Q: What does LAK on r2SCAN geometries give for an O atom (bonded to 4 In; 3.44 Å from the defect) at interstitial H (charge -1; as a hydroxyl; nearest metals Zn at 2.5 Å, In at 2.6 Å, In at 2.7 Å, In at 3.4 Å and In at 3.6 Å) in a-In–Ga–Zn–O with cation ratio In:Ga:Zn = 10:1:1 (remark: such values missed their lab check; a learned potential made the glass; it may ionize in a larger cell; metals trap two of the electrons, and in HSE06 such forms are almost never as stable as charge +1; includes a lasting rearrangement of the glass)?
A: The nuclear quadrupole coupling constant C_Q of ¹⁷O is -1.18 MHz.

Q: What does LAK on r2SCAN geometries give for an In atom (bonded to 6 O at 2.14 to 2.27 Å) (the higher in coupling of 2 such) in amorphous In-Zn oxide (In:Zn = 1:2) (defect-free, quenched sample 2) (remark: such values missed their lab check, which had only other elements; a learned potential made the glass)?
A: The indium-115 quadrupolar coupling C_Q is 105 MHz.

Task: estimate the r2SCAN-D4/SMD//B3LYP-D4 result for aqueous-phase Si–O bond scission via O-attack of NH<sub>2</sub>OH on the SiO<sub>2</sub> model cluster Si(OSiH<sub>3</sub>)<sub>2</sub>(OH)-OSiH<sub>3</sub> (3 extra explicit H2O, [etchant] = 1 M, associative pathway) (remark: this method missed its lab check; the change with temperature is unreliable).
Answer: lg(k/s⁻¹) per bond from Eyring theory at 80 °C and c(etchant) = 1 mol/L -1.2

Q: What does CCSD(T)//ωB97X-D3(BJ) give for the electron-induced loss of a singly charged hydrogen cation from gas-phase CoH<sub>2</sub>Cl leaving neutral CoHCl and 2 free electrons (remark: not checked against measurements; some of this molecule's thresholds have a large triples correction; a ground state's spin is unsure; a species has a lower, rearranged form)?
A: The reaction threshold energy from thermochemistry at 0 K is 14.63 eV.

Q: What does r2SCAN give for an In atom (bonded to 6 O at 2.07 to 2.41 Å) in a-In-Ga-O (cation ratio In:Ga = 1:1) (quenched sample no. 1, free of defects) (remark: such values missed their lab check, which had only other elements; a learned potential made the glass; the sign means little, as η is near 1)?
A: The indium-115 quadrupolar coupling C_Q is 201 MHz and the η (EFG) is 0.94.

Task: estimate the harmonic transition-state theory on r2SCAN+rVV10//rev-vdW-DF2 result for *CO<sub>2</sub> → *CO + *O on the Al/Rh-terminated RhAl(110) facet (remark: the same calculation in rev-vdW-DF2 missed its lab check on barriers).
Answer: log10 of the forward rate constant in s⁻¹ at 200 °C 9.5, log10 of the forward rate constant in s⁻¹ at 300 °C 10.2, log10 of the forward rate constant in s⁻¹ at 400 °C 10.7, lg(k<sub>rev</sub>/s⁻¹) at 300 °C, site-normalised, unit coverages -2.9 and log10 of the reactive uptake coefficient per gas-surface collision at T = 300 °C -1.5

Q: What does r2SCAN + T-matrix and Boltzmann transport give for a Fe<sub>Si</sub> center in diamond cubic Si (Fd-3m) (net charge -1, 1 unpaired e⁻, 1E20 defects/cc, temperature 300 K, relaxation-time approx., free-carrier scattering omitted) (remark: this method missed its lab check on dopants that give free carriers; leaves out scattering by the defect's spin or reorientation; rough, as its electronic state depends on the k-points)?
A: The ν at 50% cumulative κ<sub>L</sub> is 4.8 THz and the phonon MFP Λ at κ<sub>cum</sub>/κ<sub>L</sub> = 50% is 49 nm.

Q: What does PW6B95-D3(BJ)//ωB97X-D3(BJ) give for the product complex of the gas-phase silylation Cu(P(CH3)3)(acac) + SiH4 → Cu(P(CH3)3)(SiH3) + Hacac (singlet; Hacac: acetylacetone (enol), acac: acetylacetonate) (remark: not checked against measurements)?
A: The enthalpy relative to the separated reactants at 298 K is 38.2 kJ mol⁻¹.